Computed values

With PBEsol + dilute-defect thermodynamics, we obtain for ruthenium monosilicide (space group Pm-3m, cubic) (Si-rich by 0.2 at.%) (remark: the same calculation in r2SCAN missed its lab check on diffusion in compounds) an effective activation energy at 300 °C of diffusion by the Ru vacancy, formation plus migration of 4.08 eV, an effective activation energy at 300 °C of diffusion by the Si vacancy, formation plus migration of 3.68 eV, an effective activation energy at 300 °C of diffusion by the Ru antisite-vacancy pair, formation plus migration of 9.43 eV and an effective activation energy at 300 °C of diffusion by the divacancy, formation plus migration of 4.31 eV.